{"compound": "Mg3Cd3SeTe5", "space_group": "Cm", "method": "PBEsol+D3(BJ)", "remark": "doubtful: it includes the strain energy of another functional's geometry", "energy relative to the composition-weighted average of Cd6SeTe5 and Mg6SeTe5 in their Cm forms [meV/atom]": 3.919}